DFT results

[r2SCAN+rVV10] pyridine adsorbed on GaAs(100)-(2×2), ending in As-S pairs, intact molecule, surface coverage 0.78 nm^-2: length of the shortest adsorbate-to-surface N-As bond = 2.23 angstrom